{"formula": "GdSiZn", "sg": "No. 119", "xc": "DFT-r2SCAN", "net magnetization [μB per atom]": 2.48}
{"formula": "GaPtTa", "sg": "No. 216", "xc": "DFT-r2SCAN", "net magnetization [μB per atom]": 0.00}
{"formula": "Fe3GaH", "sg": "Pm-3m", "xc": "DFT-r2SCAN", "max. atomic moment [μ_B]": 2.41, "μ0M [T]": 1.73, "magnitude of the spin polarization at the Fermi level [%]": 5, "energy change from FM to the most stable non-FM ordering [meV per magnetic atom]": 141}
{"formula": "trirutile O₆Ta₂V", "xc": "r2SCAN+U", "density [g cm⁻³]": 8.09, "energy relative to the most stable decomposition products [meV atom⁻¹]": -60}
{"formula": "HgCH₃Cl", "sg": "No. 11", "xc": "r2SCAN+D4", "density [g cm⁻³]": 4.28, "energy relative to the most stable decomposition products [meV atom⁻¹]": 110}
{"formula": "BrCoS", "sg": "No. 216", "xc": "DFT-HSE06", "theoretical band gap Eg [eV]": 2.15}
{"formula": "GaIrW", "sg": "No. 216", "xc": "r2SCAN+D4", "density [g cm⁻³]": 14.50, "energy relative to the most stable decomposition products [meV atom⁻¹]": 127}
{"formula": "CaPu2O6", "sg": "C2/c", "xc": "DFT-r2SCAN", "max. atomic moment [μ_B]": 2.85, "μ0M [T]": 0.61, "energy change from FM to the most stable non-FM ordering [meV per magnetic atom]": 7}
{"formula": "C14 Fe₂W", "xc": "DFT-PBE", "density [g cm⁻³]": 13.37, "energy relative to the most stable decomposition products [meV atom⁻¹]": -13, "E_coh [eV per atom]": 6.11, "electronic density of states at the Fermi level N(EF) [per eV per atom]": 0.91}
{"formula": "mercury(II) sulfide", "sg": "No. 63", "xc": "DFT-HSE06", "theoretical smallest direct gap [eV]": 2.90, "measured": "HgS (cinnabar (alpha), P3121): band gap = 2.1 eV (direct)"}
{"formula": "AlF₆In₂Li", "sg": "No. 225", "xc": "DFT-r2SCAN", "density [g cm⁻³]": 4.69, "energy relative to the most stable decomposition products [meV atom⁻¹]": 90, "E_coh [eV per atom]": 4.38}
{"formula": "B₂HfO₆Pb", "sg": "No. 148", "xc": "DFT-r2SCAN", "density [g cm⁻³]": 6.80, "energy relative to the most stable decomposition products [meV atom⁻¹]": -4, "E_coh [eV per atom]": 6.59}
{"formula": "CuGaMg", "sg": "No. 216", "xc": "DFT-r2SCAN", "average volume per atom [Å^3/atom]": 17.3}
{"formula": "Cl₂FORu", "sg": "No. 71", "xc": "r2SCAN+rVV10", "density [g cm⁻³]": 3.41, "energy relative to the most stable decomposition products [meV atom⁻¹]": 34, "E_coh [eV per atom]": 3.71}
{"formula": "BCr₂F₃O₃", "sg": "No. 13", "xc": "r2SCAN+U", "max. atomic moment [μ_B]": 2.43, "μ0M [T]": 0.41, "energy change from FM to the most stable non-FM ordering [meV per magnetic atom]": -2}
{"formula": "calcium dioxide", "sg": "No. 62", "xc": "DFT-HSE06", "theoretical band gap Eg [eV]": 5.01}